First-principles data

Compound; Case; Theory; Remark; Result
BAs (F-43m) with Mg replacing 1.56% of the B atoms (5.7×10²⁰ cm⁻³); regularly spaced neutral dopants, constrained to the pristine r2SCAN cell, no SO coupling; DFT-r2SCAN; not checked against measurements; "spectral weight of the unfolded band at the Fermi surface 63 %; magnesium admixture in the band at the Fermi energy 2.3 %; percentage contribution of the replaced atom to the undoped band at the Fermi level 0.7 %"
cubic SrTiO3 (Pm-3m) with W on 3.7% of the Ti sites (6.2×10²⁰ cm⁻³); periodic array of neutral dopants, at the undoped r2SCAN lattice, no spin-orbit coupling; TASK on r2SCAN geometries; not checked against measurements; "spectral weight of the unfolded band at the Fermi surface 68 %; tungsten admixture in the band at the Fermi energy 9.8 %; percentage contribution of the replaced atom to the undoped band at the Fermi level 3.6 %"